| crystal | space group | functional | D(E_F) [per eV per atom] |
|---|---|---|---|
| GaN4Zr6 | Cmcm | r2SCAN | 0.43 |
| CuSnTe3Tl | P21/m | r2SCAN+rVV10 | 0.39 |
| SrAlSn3 | C2/m | r2SCAN | 0.37 |
| Ni5Si | Amm2 | r2SCAN | 1.01 |
| CuMgSi | C2/m | r2SCAN | 0.23 |
| Hf3Rh2Cu | P4/mmm | r2SCAN | 0.68 |
| MoVW | Amm2 | r2SCAN | 0.42 |
| FeV8 | I4/mmm | r2SCAN | 1.09 |
| La6N3S2Se | C2/m | r2SCAN | 0.41 |
| La2Rh3Ge | R-3m | r2SCAN | 0.47 |
| Cd11Eu | I41/amd | r2SCAN | 0.23 |
| Ba3CmSe7 | Imm2 | r2SCAN+rVV10 | 0.51 |
| Ce3Th3O11 | Pm | r2SCAN+U | 0.59 |
| Mo4NbV | P4/mmm | r2SCAN | 0.46 |
| CoGa2Y | Cmmm | r2SCAN | 0.48 |
| BCu2Mg2Pt4 | I4/mmm | r2SCAN | 0.22 |
| CNTi6 | C2/m | r2SCAN | 0.66 |
| Fe3MnNi6 | P21/m | r2SCAN | 0.53 |
| Au2Pd2Si4Sr3 | Immm | r2SCAN | 0.48 |
| AuPdZn6 | C2/m | r2SCAN | 0.23 |
| YZrNbN3 | P21/m | r2SCAN | 0.29 |
| Ge3Rh2Y3 | Cmcm | r2SCAN | 0.41 |
| Al3Sr2Zn5 | P-4m2 | r2SCAN | 0.43 |
| Sr2CuGe2Si | Fmmm | r2SCAN | 0.15 |